Computed values

magnesium mercury sulfide Mg3Hg5S8 [No. 160], P = 1 GPa; DFT (r2SCAN); hole effective mass mh* harmonically averaged over directions: 0.382 m0
C12H12S4 [No. 14], P = 4 GPa; r2SCAN+D4; hole effective mass mh* harmonically averaged over directions: 0.624 m0
C4H4N8O2 [No. 14], uniaxial strain ε = -1.2% along [001]; DFT (r2SCAN); hole effective mass mh* harmonically averaged over directions: 3.245 m0
lanthanum uranium oxide La6UO12 [No. 148], (0001) biaxial strain, ε = +0.5%; DFT (PBEsol); hole effective mass mh* harmonically averaged over directions: 3.936 m0; E_strained − E_unstrained: 0.648 meV atom⁻¹; ⟨σ∥⟩ (tension positive): 1.214 GPa
aluminum oxide AlO [No. 44], (010) biaxial strain, ε = -3%; vdW-DF2; hole effective mass mh* harmonically averaged over directions: 1.610 m0; E_strained − E_unstrained: 19.20 meV atom⁻¹; ⟨σ∥⟩ (tension positive): -6.668 GPa
cadmium hafnium fluoride CdHfF6 [No. 148]; DFT (r2SCAN) (remark: doubtful); hole effective mass mh* harmonically averaged over directions: 1.002 m0
C4H5IN2O [No. 2]; rVV10; hole effective mass mh* harmonically averaged over directions: 2.995 m0
C2H6O2S [No. 63]; rVV10; hole effective mass mh* harmonically averaged over directions: 1.977 m0
C8H10FNO [No. 2]; r2SCAN+D3(BJ)-ATM (remark: doubtful); hole effective mass mh* harmonically averaged over directions: 4.763 m0
Al4Te4BrClI2 [P1]; DFT (LDA); hole effective mass mh* harmonically averaged over directions: 0.679 m0
Sb7O5F11 [No. 5]; DFT (PBEsol) (remark: doubtful); hole effective mass mh* harmonically averaged over directions: 3.529 m0
8H-SiC [No. 186], (11-20) biaxial strain, ε = -0.8%; DFT (r2SCAN); hole effective mass mh* harmonically averaged over directions: 0.637 m0; E_strained − E_unstrained: 2.455 meV atom⁻¹; ⟨σ∥⟩ (tension positive): -4.708 GPa; vs expt.: unstrained SiC (α, hexagonal, P63mc): hole mass = 1 m_e
potassium molybdenum bromide KMoBr6 [No. 166]; MS0; hole effective mass mh* harmonically averaged over directions: 8.188 m0; largest local spin magnetic moment μ_spin: 0.930 μ_B
scandium gallium aluminum nitride ScGaAl2N4 [No. 12]; TASK; hole effective mass mh* harmonically averaged over directions: 0.545 m0
Mg2YSbO6 [No. 146]; LAK (remark: doubtful); hole effective mass mh* harmonically averaged over directions: 3.960 m0
K2TeI6 [No. 87]; DFT (PBEsol); hole effective mass mh* harmonically averaged over directions: 0.611 m0
mercury zinc selenide HgZn6Se7 [No. 160]; r2SCAN+rVV10; hole effective mass mh* harmonically averaged over directions: 0.337 m0
magnesium copper fluoride MgCu2F12 [No. 115]; r2SCAN+D3(BJ); hole effective mass mh* harmonically averaged over directions: 1.948 m0
Mg2TeCl2 [No. 164]; r2SCAN+D3(BJ); hole effective mass mh* harmonically averaged over directions: 0.382 m0; Hill shear modulus: 18.68 GPa; E_VRH: 46.52 GPa; elastic modulus C11: 82.72 GPa; elastic modulus C12: 22.94 GPa
AsInPbCl6 [No. 149]; DFT (r2SCAN); hole effective mass mh* harmonically averaged over directions: 0.544 m0
In2AsPS6 [No. 59]; optPBE-vdW; hole effective mass mh* harmonically averaged over directions: 1.013 m0; ΔE vs. Imm2 order: -0.646 meV atom⁻¹
VS2H [R3m]; rVV10; hole effective mass mh* harmonically averaged over directions: 2.955 m0
IrN2 [P21/c], -2.25% biaxial strain in the (100) plane; hybrid DFT (HSE06) (remark: doubtful); hole effective mass mh* harmonically averaged over directions: 0.378 m0
AgSO3 [No. 11]; DFT (PBEsol) (remark: doubtful); hole effective mass mh* harmonically averaged over directions: 1.355 m0
magnesium zirconium oxide Mg2Zr3O8 [No. 12]; DFT (PBEsol) (remark: doubtful); hole effective mass mh* harmonically averaged over directions: 1.802 m0
Hf2SnS4Se2 [No. 156], P = 2 GPa; rev-vdW-DF2; hole effective mass mh* harmonically averaged over directions: 0.309 m0
cesium aluminum telluride CsAlTe2 [No. 40]; TPSS (remark: doubtful); hole effective mass mh* harmonically averaged over directions: 1.398 m0
alpha-V2O5 [Pmmn]; rSCAN; hole effective mass mh* harmonically averaged over directions: 2.508 m0
C4H10 [No. 14], P = 2 GPa; mTASK (remark: doubtful); hole effective mass mh* harmonically averaged over directions: 2.389 m0
MnC18N5H16O4 [No. 2]; mBEEF (remark: doubtful); hole effective mass mh* harmonically averaged over directions: 1.439 m0
LaSeCl [No. 59]; vdW-DF-C09 (remark: doubtful); hole effective mass mh* harmonically averaged over directions: 0.754 m0
NaZnSeH [R-3m]; DFT (r2SCAN); hole effective mass mh* harmonically averaged over directions: 0.634 m0